Q³ α-cristobalite SiO₂(101) surface (4.9 SiOH nm⁻²), band of the Si-O stretch of OH bonded to Si (mixed with the bend of OH bonded to Si; motion of the slab's own bonds; the lower in wavenumber of 2 such; 2 modes per cell) at the reacting site before the step O-MoOCl3* + NH3 → O-MoOCl2(NH2)* + HCl (earlier: MoOCl4 binds at O-H and loses Cl as HCl), cell covering 1.6 square nanometres by DFT (PBEsol) → mean length of the stretching bonds 1.642 Å